First-principles data

## YLaS2 [P4/mmm, tetragonal]
HSE06 results
bulk modulus B: 93 GPa

## ZrNbGa4 [F-43m]
PBEsol results
electronic DOS in a window of about ±0.4 eV centered on the Fermi energy: 0.355 states/eV per atom
VRH shear modulus G: 73.21 GPa
Young's modulus (Voigt–Reuss–Hill average): 186.4 GPa
second-order elastic constant C11: 238.9 GPa
second-order elastic constant C12: 85.96 GPa
second-order elastic constant C44: 71.12 GPa

## PbSn2Si [I-42d, tetragonal], under uniaxial strain of +2% in the [110] direction, other dimensions fixed
PBEsol results
remark: without LO-TO splitting
highest phonon wavenumber at q = 0 (without LO–TO splitting): 308 cm^-1

## Al4GaAs4Sb [Imm2, orthorhombic]
r²SCAN results
harmonic mean of the directional hole effective masses: 0.242 m_0